[HSE06-D3(BJ) on r2SCAN+rVV10 geometries] an antiparallel bilayer of CdI2-type ZnBr2 on ZrSe2 in AbC AcB stacking, sites lettered from the bottom, anions in capitals, strained to a common lattice (remark: not checked against measurements): electrostatic potential step (vacuum above minus below) = 91.9 mV
[HSE06-D3(BJ) on r2SCAN+rVV10 geometries] a 5-layer stack of MoSe2 in AbA BcB AbA BcB CaC stacking, sites lettered from the bottom, anions in capitals (remark: not checked against measurements): electrostatic potential step (vacuum above minus below) = -94.8 mV, out-of-plane 2D polarization (positive upward) = -0.839 pC/m
[optB86b-vdW] monolayer HfSSe on monolayer HfSe2, S-Hf-Se from the bottom, in AbC AbC stacking, site order bottom to top, uppercase = anion, coherently strained layers (remark: not checked against measurements): electrostatic potential step (vacuum above minus below) = 1.5 mV, interlayer shear mode of rigid layers = 15.1 cm-1, interlayer breathing mode of rigid layers = 29.0 cm-1
[HSE06-D3(BJ) on r2SCAN+rVV10 geometries] a 6-layer stack of BN in Ab Ca Ab Ca Ab Bc stacking, sites lettered from the bottom, anions in capitals (remark: not checked against measurements): electrostatic potential step (vacuum above minus below) = 117.4 mV, out-of-plane 2D polarization (positive upward) = 1.039 pC/m
[HSE06-D3(BJ) on r2SCAN+rVV10 geometries] a bilayer of GaSe-type GaInSe2 (Se-Ga-In-Se from the bottom) on ZrSe2 in AbC BaaB stacking, sites lettered from the bottom, anions in capitals, strained to a common lattice (remark: not checked against measurements): electrostatic potential step (vacuum above minus below) = -335.1 mV
[optB86b-vdW] AbC BcA-stacked SnSSe/ZrS2 heterobilayer with SnSSe on top, ordered Se-Sn-S from the bottom, site order bottom to top, uppercase = anion, coherently strained layers (remark: not checked against measurements): electrostatic potential step (vacuum above minus below) = -365.2 mV, interlayer shear mode of rigid layers = 12.7 cm-1, interlayer breathing mode of rigid layers = 33.6 cm-1
[HSE06-D3(BJ) on r2SCAN+rVV10 geometries] monolayer AlS (GaSe type) on monolayer PtS2, parallel-stacked, AbC BccB, site order bottom to top, uppercase = anion, coherently strained layers (remark: not checked against measurements): electrostatic potential step (vacuum above minus below) = 70.1 mV
[rev-vdW-DF2] a bilayer of ZrSSe (S-Zr-Se from the bottom) in AbC BcA stacking, sites lettered from the bottom, anions in capitals (remark: not checked against measurements): electrostatic potential step (vacuum above minus below) = -113.6 mV, interlayer shear mode of rigid layers = 10.7 cm-1, interlayer breathing mode of rigid layers = 33.9 cm-1
[optB86b-vdW] Janus MoSSe homobilayer with atomic sequence S-Mo-Se-Se-Mo-S and stacking sequence AbA BcB from bottom to top, -2% equibiaxial strain, bottom-up stacking notation, uppercase anions (remark: not checked against measurements): electrostatic potential step (vacuum above minus below) = -29.6 mV, interlayer shear mode of rigid layers = 17.7 cm-1, interlayer breathing mode of rigid layers = 31.1 cm-1, splitting of the top two valence bands at K = 36 meV, mean electrostatic potential at the upper layer's atoms minus the lower's = -26.6 mV
[rev-vdW-DF2] ZrSSe (S-Zr-Se from the bottom) on ZrSe2 bilayer midway between AbC AcB and AbC BaC stacking, site order bottom to top, uppercase = anion, coherently strained layers (remark: not checked against measurements): electrostatic potential step (vacuum above minus below) = -48.4 mV
[rev-vdW-DF2] PtSSe (S-Pt-Se from the bottom) on PtSe2 bilayer with the PtSe2 layer on AbC and the PtSSe layer on CbA sites, site order bottom to top, uppercase = anion, coherently strained layers (remark: not checked against measurements): electrostatic potential step (vacuum above minus below) = 574.5 mV
[HSE06-D3(BJ) on r2SCAN+rVV10 geometries] bilayer of SnSSe (Se-Sn-S from the bottom) on SnS2 in AbC AcB stacking, site order bottom to top, uppercase = anion, coherently strained layers (remark: not checked against measurements): electrostatic potential step (vacuum above minus below) = -278.2 mV